Simulation summary

| compound | symmetry | functional | remark | energy relative to the composition-weighted average of Ba2TiSnO6 and Sr2TiSnO6 in their Fm-3m forms [meV atom⁻¹] |
|---|---|---|---|---|
| cubic BaO6SnSrTi | F-43m | RPBE | doubtful: it includes the strain energy of another functional's geometry | 3.979 |